Computed values

formula	system	method	remark	shortest axis of the pseudocubic unit cell [Å]	second-longest pseudocubic lattice parameter [Å]	longest pseudocubic lattice parameter [Å]
tetragonal (P42/nmc) ZrO2 doped with 6.25 at.% Si (cation basis)	lattice-matched to the polar phase's (001) plane under +1% biaxial strain, own minimum-energy orientation, cation disorder from a single Zr30Si2O64 SQS	r²SCAN	not checked against measurements; the tetragonal cell is distorted, and is tetragonal only on average	5.045	5.110	5.382
tetragonal P42/nmc ZrO2 co-doped with Ga on 6.25% of cation sites and F on 3.12% of anion sites	zero stress, one Zr30Ga2O62F2 special quasirandom structure (SQS)	LDA	not checked against measurements	5.024	5.028	5.119
monoclinic Hf0.5Zr0.5O2 (P21/c) alloyed with Ti at 6.25% of the metal sites	lattice-matched to the polar phase's (001) plane under 0% biaxial strain, own minimum-energy orientation, cation disorder from a single Hf15Zr15Ti2O64 SQS	r²SCAN	not checked against measurements	5.031	5.265	5.275
Mg-doped antipolar orthorhombic Pbca ZrO2 with 3.12% Mg on the cation sites and 1.56% charge-compensating O vacancies on the O sites	lattice-matched to the polar phase's (111) plane under +3% biaxial strain, own minimum-energy orientation, cation disorder from a single Zr31MgO63 SQS	r2SCAN+rVV10	not checked against measurements	5.111	5.146	5.329
tetragonal (P42/nmc) ZrO2 co-doped with Gd on 12.5% and Ge on 6.25% of the cation sites, with compensating vacancies on 3.12% of the O sites	zero stress, one Zr26Gd4Ge2O62 special quasirandom structure (SQS)	LDA	not checked against measurements	5.056	5.096	5.102
monoclinic (P21/c) Hf0.5Zr0.5O2 with Si on 6.25% of the cation sites	clamped to the polar phase's (111) plane at +2% biaxial strain, in its own lowest orientation, one quasi-random Hf15Zr15Si2O64 cell	r2SCAN+rVV10	not checked against measurements	4.958	5.167	5.263
antipolar orthorhombic (Pbca) ZrO2 with Ge on 6.25% of the cation sites, with the dopants filling adjacent cation planes in turn, normal to the polar phase's c axis	relaxed lattice, Zr30Ge2O64 simulation cell	r²SCAN	not checked against measurements	5.029	5.084	5.246
t-ZrO2:Bi (P42/nmc) with 6.25% Bi on the cation sublattice and 1.56% charge-compensating V_O on the O sublattice	zero stress, one Zr30Bi2O63 special quasirandom structure (SQS)	r2SCAN+rVV10	not checked against measurements	5.105	5.108	5.223
t-HfO2:Y (P42/nmc) with 6.25% Y on the cation sublattice and 1.56% charge-compensating V_O on the O sublattice	lattice-matched to the polar phase's (001) plane under +2% biaxial strain, own minimum-energy orientation, cation disorder from a single Hf30Y2O63 SQS	PBEsol	not checked against measurements; the tetragonal cell is distorted, and is tetragonal only on average	5.073	5.134	5.346
monoclinic (P21/c) Hf0.5Zr0.5O2 with Gd on 12.5% of the cation sites and Nb on 12.5% of the cation sites	stress-free, one quasi-random Hf12Zr12Gd4Nb4O64 cell	r²SCAN	not checked against measurements	5.158	5.238	5.337
tetragonal (P42/nmc) Hf0.5Zr0.5O2 with Lu on 6.25% of the cation sites and compensating vacancies on 1.56% of the O sites	stress-free, one quasi-random Hf15Zr15Lu2O63 cell	LDA	not checked against measurements	5.027	5.034	5.086
tetragonal (P42/nmc) ZrO2 with Dy on 6.25% of the cation sites and compensating vacancies on 1.56% of the O sites	stress-free, one quasi-random Zr30Dy2O63 cell	r2SCAN+rVV10	not checked against measurements	5.099	5.106	5.184
monoclinic HfO2 (P21/c) alloyed with Ce at 6.25% of the metal sites	lattice-matched to the polar phase's (001) plane under +1% biaxial strain, own minimum-energy orientation, cation disorder from a single Hf30Ce2O64 SQS	r²SCAN	not checked against measurements	5.109	5.260	5.321
Ca-doped monoclinic HfO2 (P21/c) with Ca on 3.12% of cation sites and charge-compensating vacancies on 1.56% of O sites	zero stress, one Hf31CaO63 special quasirandom structure (SQS)	LDA	not checked against measurements	5.060	5.145	5.228
t-Hf0.5Zr0.5O2:Ba (P42/nmc) with 3.12% Ba on the cation sublattice and 1.56% charge-compensating V_O on the O sublattice	lattice-matched to the polar phase's (111) plane under +3% biaxial strain, own minimum-energy orientation, cation disorder from a single Zr16Hf15BaO63 SQS	r2SCAN+rVV10	not checked against measurements; the tetragonal cell is distorted, and is tetragonal only on average	5.154	5.183	5.213
tetragonal P42/nmc Hf0.5Zr0.5O2 with Y and W substituting 12.5% and 6.25% of the cations, respectively	zero stress, one Hf13Zr13Y4W2O64 special quasirandom structure (SQS)	PBEsol	not checked against measurements; the tetragonal cell is distorted, and is tetragonal only on average	5.073	5.119	5.250
HfO2 in the monoclinic P21/c structure, cation sublattice 6.25% occupied by W and 3.12% vacant to compensate the dopant charge	zero stress, one Hf29W2O64 special quasirandom structure (SQS)	HSE06	not checked against measurements	5.119	5.168	5.274
Sc-doped monoclinic HfO2 (P21/c) with Sc on 6.25% of cation sites and charge-compensating vacancies on 1.56% of O sites	lattice-matched to the polar phase's (001) plane under -2% biaxial strain, own minimum-energy orientation, cation disorder from a single Hf30Sc2O63 SQS	PBEsol	not checked against measurements	4.917	5.117	5.346
tetragonal (P42/nmc) HfO2 with In on 12.5% of the cation sites and Ta on 12.5% of the cation sites	stress-free, one quasi-random Hf24In4Ta4O64 cell	LDA	not checked against measurements; the tetragonal cell is distorted, and is tetragonal only on average	5.017	5.017	5.162
Mg-doped antipolar orthorhombic Pbca HfO2 with 3.12% Mg on the cation sites and 1.56% charge-compensating O vacancies on the O sites	lattice-matched to the polar phase's (001) plane under -1% biaxial strain, own minimum-energy orientation, cation disorder from a single Hf31MgO63 SQS	PBEsol	not checked against measurements	4.965	5.081	5.168
tetragonal (P42/nmc) HfO2 with Al on 6.25% of the cation sites, Si on 3.12% of the cation sites and compensating vacancies on 1.56% of the O sites	stress-free, one quasi-random Hf29Al2SiO63 cell	HSE06	not checked against measurements; the tetragonal cell is distorted, and is tetragonal only on average	5.036	5.058	5.193
tetragonal (P42/nmc) Hf0.5Zr0.5O2 doped with 6.25 at.% Ge (cation basis)	lattice-matched to the polar phase's (111) plane under -2% biaxial strain, own minimum-energy orientation, cation disorder from a single Hf15Zr15Ge2O64 SQS	LDA	not checked against measurements; the tetragonal cell is distorted, and is tetragonal only on average	5.010	5.016	5.140
antipolar orthorhombic (Pbca) HfO2 with Al on 6.25% of the cation sites and compensating vacancies on 1.56% of the O sites	clamped to the polar phase's (111) plane at +1% biaxial strain, in its own lowest orientation, one quasi-random Hf30Al2O63 cell	r²SCAN	not checked against measurements	5.022	5.050	5.236
monoclinic (P21/c) ZrO2 with La on 6.25% of the cation sites and Nb on 6.25% of the cation sites	clamped to the polar phase's (001) plane at +2% biaxial strain, in its own lowest orientation, one quasi-random Zr28La2Nb2O64 cell	PBEsol	not checked against measurements	5.173	5.188	5.383